Calculated properties

Q: What does PBEsol on r²SCAN+rVV10 geometries give for a free-standing (101) slab of tetragonal (P42/nmc) HfO$_{2}$ with 3 cation layers (indices referred to a 3.6 × 3.6 × 5.2 Å cell, in-plane lattice parameters optimized, as-cut areas used, clean surfaces) (remark: not checked against measurements)?
A: The ΔE$_{bulk}$ of the parent phase relative to the m-phase (P21/c) is 134.8 meV per cation.

Q: What does one-shot HSE06 on r²SCAN+rVV10 orbitals and geometries give for a free-standing (001) film of 4 cation layers cut from polar orthorhombic (Pca21) Hf0.5Zr0.5O2 (polar axis c, Hf and Zr in alternate planes, bare, faces named by its polarization as cut) (remark: not checked against measurements)?
A: The ΔE$_{bulk}$ of the parent phase relative to the m-phase (P21/c) is 66.7 meV per cation.